Within DFT-r2SCAN, Mg3Hg3S4Te2 (P3m1) is found to have a theoretical VBM–CBM gap of 0.00 eV.
Bi2TaNbO8 (P2/c) was studied in DFT-HSE06, where its theoretical VBM–CBM gap equals 3.96 eV.
Within B1WC, SrAsP2 (P-1) is found to have a theoretical VBM–CBM gap of 1.22 eV.
Sb3Al2N3P2 (Cm) was studied in HLE17, where its theoretical VBM–CBM gap equals 0.64 eV.